Calculated properties

- nickel, complex formed by Co at a substitutional site and a lattice vacancy, in the energetically most favorable arrangement on its migration route: PBEsol local magnetic moment on the solute atom 1.7 Bohr magnetons, ΔM_tot (defective minus pristine cell) 0.7 Bohr magnetons